{"formula": "monoclinic H4MnO2Cl2", "sg": "C2/m, No. 12", "xc": "DFT-LDA", "remark": "doubtful: it includes the strain energy of another functional's geometry", "E_form [eV/atom]": -1.17, "expt.": "formation enthalpy -1092 kJ/mol (monoclinic)"}
{"formula": "monoclinic cadmium titanium chloride (CdTiCl6)", "sg": "C2, No. 5", "xc": "DFT-LDA", "remark": "doubtful: it includes the strain energy of another functional's geometry", "E_form [eV/atom]": -1.55}